Simulation summary

crystal, method, remark, energy of substitutional S relative to the lowest-energy S configuration there [eV], substitutional sulfur–rhodium vacancy pair energy relative to the most stable sulfur state there [eV], E(S interstitial or interstitialcy) − E(most stable S state there) [eV]
S diffusion along the Σ3 (112)[1-10] symmetric tilt grain boundary in fcc Rh, DFT-PBEsol, the same calculation in r2SCAN missed its lab check, 0.52, 1.53, 0.00